First-principles data

DFT-r2SCAN run on HfNbSi in #139 finished: volume = 17.7 Å³/atom
r2SCAN+rVV10 run on C12H19NO3 in #1 finished: volume = 8.4 Å³/atom